First-principles data

crystal	space group	case	theory	remark	result	experimental value
AgMgBa	-	(001) surface slab, about 9 Å thick (on the ordered crystal's own axes)	r2SCAN	-	work function 2.2 eV	-
tetragonal NiPtFe2N	P4/mmm, no. 123	point defect Co_Ni, 1 in 6	r2SCAN	-	density of states within about 0.4 eV of the Fermi level 0.576 states/eV per atom; spin polarisation near the Fermi level -65.60 %; net spin moment of the cell 40.72 μB; largest spin moment on one atom 2.890 μB	-
tetragonal CuLa3	P4/mmm, no. 123	point defect Gd_La (12-fold site), 1 in 24	LDA+U+SOC	-	density of states within about 0.4 eV of the Fermi level 1.274 states/eV per atom; net spin moment of the cell 7.888 μB; largest spin moment on one atom 7.034 μB; largest orbital moment on one atom, in size 0.002 μB	-
Ag9Zn2Ga	P4/mmm	-	HISS	-	density of states within about 0.4 eV of the Fermi level 0.238 states/eV per atom	-
trigonal Ru6NbTa2Ti3	P-3m1, no. 164	point defect W_Ta, 1 in 8	HSE06	-	density of states within about 0.4 eV of the Fermi level 0.708 states/eV per atom	-
monoclinic TiNb2HfO8	Pm, no. 6	point defect V_Nb[0] (site 1 of 2), 24-atom cell	r2SCAN	-	mean outward shift of the defect site's first shell of neighbours 0.172 Å; largest shift of a host atom 1.023 Å	-
MgAgAs-type PtTiGe	-	point defect Br_Ge, 1 in 8	r2SCAN+rVV10	doubtful: the moment doesn't fit the electron count, so bands are partly filled on this k-mesh	net spin moment of the cell 0.778 μB; largest spin moment on one atom 0.092 μB	-
In2GaTeSe2	Cm	-	r2SCAN+D3(BJ)	-	mean electron effective mass 0.12 electron masses	-
monoclinic Al2GaIn3As6	Pm, no. 6	point defect Ge_Al (site 2 of 2), 1 in 4	r2SCAN+D3(BJ)-ATM	doubtful	substitution energy 1.9 eV	-
cubic Pd3Sb2S2	I213, no. 199	point defect B_i[0], 28-atom cell	MS1	doubtful: the cells may differ in a second way, such as a distortion that only some of them made, so their differences needn't come from the stated change	density of states within about 0.4 eV of the Fermi level 0.326 states/eV per atom	-
tetragonal titanium disulfide	I4/m, no. 87	point defect V_Ti[0], 36-atom cell, S-rich	HSE06	doubtful: it includes the strain energy of another functional's geometry	formation energy 2.1 eV	-
cubic Fe3CaO4	Pm-3m, no. 221	-	PBEsol	doubtful: the cell and its end members may not have kept one structure	energy of mixing from CaO and FeO in the Fm-3m structure 101.0 meV/atom	-
Cr3Al4	I4/mmm	-	optB86b-vdW	doubtful: it includes the strain energy of another functional's geometry	formation energy -0.1 eV per atom	-
tetragonal Bi8Ni3Ca4	P-4m2, no. 115	point defect V_Ni[0] (site 3 of 3), 30-atom cell	PBEsol	-	density of states within about 0.4 eV of the Fermi level 0.653 states/eV per atom	-
B1 lead telluride	-	point defect Sn_Te, 1 in 16	PBEsol	doubtful	net spin moment of the cell 0.243 μB; largest spin moment on one atom 0.060 μB	-
monoclinic NiNbTaSi2	Cm, no. 8	-	r2SCAN	-	transverse speed of sound in a polycrystal 3.899 km/s; elastic Debye temperature 533.8 K	-
YAuO2	R-3m	-	PBEsol	-	lowest optical phonon at the zone centre (negative if imaginary) 95.07 cm⁻¹	-
hexagonal GaInO3	-	point defect Pb_In, 16.7% Pb	r2SCAN+rVV10	-	calculated widest gap near the Fermi level 1.087 eV; calculated gap between filled and empty levels 0.000 eV	undoped GaInO3 (β-Ga2O3 type, C2/m): band gap = 3.3 eV (approximate)
Ni3Sn2Sb2	Cm	-	MACE-MPA-0 (machine-learned potential)	-	lowest optical phonon at the zone centre (negative if imaginary) 88.31 cm⁻¹	-
KH3Cu2S2O10	C2/m	neutral O vacancy (site 3 of 4), 36-atom cell	AM05	doubtful: the run may have ended in a false, metastable or unconverged electronic or spin state	calculated widest gap near the Fermi level 3.910 eV; calculated gap between filled and empty levels 0.036 eV	-
monoclinic AlLaBaS4	P21/m, no. 11	point defect Zr_La, 1 in 4	r2SCAN	-	net spin moment of the cell 1 μB; largest spin moment on one atom 0.538 μB	-
orthorhombic Ga3AlAu2Rh4Mn2Ti4	Fmm2, no. 42	-	HSE06	-	density of states within about 0.4 eV of the Fermi level 0.271 states/eV per atom; energy of mixing from Ti2MnRh2AuGa2 and Ti2MnRh2AuAl2 in the P-4m2 structure -0.578 meV/atom	-
Pb6S2SeTe3	C2/m	-	r2SCAN	-	volume 31 Å³ per atom	-
tetragonal Ga2AgPt2	P4/mbm, no. 127	(100) face, 3.7 Å film	HSE06	-	calculated band gap 0.0 eV	-